ordered Hf2.5Ti0.5In (C222) by PET-OMAD-S (machine-learned potential) => transverse speed of sound in a polycrystal 2.049 km/s, elastic Debye temperature 248.4 K
CsK3Au2Bi2 (Pm) by DFT-PBEsol => transverse speed of sound in a polycrystal 1.036 km/s, elastic Debye temperature 104.1 K
Sr3CaAu4P4 (C2/m) by PET-OMat-S (machine-learned potential) => transverse speed of sound in a polycrystal 2.144 km/s, elastic Debye temperature 249.9 K
Pb3SnSeS3 (Cm) by DFT-PBEsol => transverse speed of sound in a polycrystal 1.997 km/s, elastic Debye temperature 224.1 K
Cu4SnSiS6 (Cm) by MACE-MPA-0 (machine-learned potential) => transverse speed of sound in a polycrystal 2.435 km/s, elastic Debye temperature 303.9 K
Cs3RbH4Se4 (P1) by MACE-MPA-0 (machine-learned potential) (remark: doubtful: it relaxed to a cell whose proportions differ from the given one's by over 8%) => transverse speed of sound in a polycrystal 1.176 km/s, elastic Debye temperature 123.3 K
Cs2NaAlBr5F (I4mm) by DFT-PBEsol => transverse speed of sound in a polycrystal 1.556 km/s, elastic Debye temperature 168.0 K
CsBi2F7 (Cmmm) by DFT-PBEsol => transverse speed of sound in a polycrystal 1.711 km/s, elastic Debye temperature 212.6 K
Ga2Se2S (Cm) by Hartree-Fock => transverse speed of sound in a polycrystal 2.162 km/s, elastic Debye temperature 229.6 K
SrAuSi2P3 (P21/m) by HISS => transverse speed of sound in a polycrystal 2.062 km/s, elastic Debye temperature 244.1 K
Ca2Rh3Li (R-3m) by DFT-PBEsol => transverse speed of sound in a polycrystal 2.248 km/s, elastic Debye temperature 290.8 K
Mg2ZrTi3O10 (Cm) by SevenNet-0+D3(BJ) (machine-learned potential) => transverse speed of sound in a polycrystal 3.941 km/s, elastic Debye temperature 574.4 K
Pb2SbAsO4I2 (Amm2) by DFT-PBEsol => transverse speed of sound in a polycrystal 1.303 km/s, elastic Debye temperature 159.2 K
ordered PtI0.5Br1.5 (P1) by DFT-PBEsol => transverse speed of sound in a polycrystal 0.958 km/s, elastic Debye temperature 103.3 K
CrFe2Pd2 (I4/mmm) by DFT-PBEsol (remark: doubtful) => transverse speed of sound in a polycrystal 2.781 km/s, elastic Debye temperature 399.5 K
CdZn3SeS2Te (Cm) by PET-OMAD-S (machine-learned potential) => transverse speed of sound in a polycrystal 2.166 km/s, elastic Debye temperature 252.3 K
BaCa3Ir2Ag2N2 (Fmmm) by MACE-MPA-0 (machine-learned potential) => transverse speed of sound in a polycrystal 2.039 km/s, elastic Debye temperature 243.3 K
MgGa2Te2Se2 (C2) by DFT-PBEsol => transverse speed of sound in a polycrystal 1.884 km/s, elastic Debye temperature 205.2 K, hole mass (harmonic mean over directions) 0.264 m_e
NaAlSeS (C2) by PET-OMat-S (machine-learned potential) => transverse speed of sound in a polycrystal 1.888 km/s, elastic Debye temperature 214.1 K
AgCuZnSiTe3Se (P1) by PET-OMat-S (machine-learned potential) => transverse speed of sound in a polycrystal 1.888 km/s, elastic Debye temperature 208.4 K
AlB4P4Sb (I-4) by DFT-r2SCAN => transverse speed of sound in a polycrystal 5.551 km/s, elastic Debye temperature 748.3 K
Rb3TlSi2Se6 (P1) by DFT-PBEsol => transverse speed of sound in a polycrystal 1.180 km/s, elastic Debye temperature 123.8 K
CsRbIn2I4 (C2) by PET-OMat-S (machine-learned potential) => transverse speed of sound in a polycrystal 0.967 km/s, elastic Debye temperature 85.90 K
K4PdPtS4 (Cm) by PET-OMAD-S (machine-learned potential) => transverse speed of sound in a polycrystal 1.913 km/s, elastic Debye temperature 219.9 K
CsSnCl2Br (Cm) by PBEsol+D3 => transverse speed of sound in a polycrystal 1.467 km/s, elastic Debye temperature 151.8 K
ordered InP0.75Sb0.25 (I-42m) by N12 => transverse speed of sound in a polycrystal 2.467 km/s, elastic Debye temperature 272.4 K
GeSi5C6 (Pmm2) by DFT-r2SCAN => transverse speed of sound in a polycrystal 7.251 km/s, elastic Debye temperature 1081 K
NaLaVO4 (P4/nmm) by DFT-PBEsol (remark: not the ground state) => transverse speed of sound in a polycrystal 3.068 km/s, elastic Debye temperature 440.1 K
CuAgHgSnSe4 (I-4) by DFT (LDA) => transverse speed of sound in a polycrystal 1.665 km/s, elastic Debye temperature 190.9 K
TaV5Sn6 (Immm) by PET-MAD-S 1.6 (machine-learned potential) => transverse speed of sound in a polycrystal 2.927 km/s, elastic Debye temperature 353.1 K
Ti3SnO8 (C222) by DFT-PBEsol => transverse speed of sound in a polycrystal 3.315 km/s, elastic Debye temperature 485.9 K
Ba6Bi2SbBr3 (C2/m) by DFT-PBEsol => transverse speed of sound in a polycrystal 1.525 km/s, elastic Debye temperature 146.3 K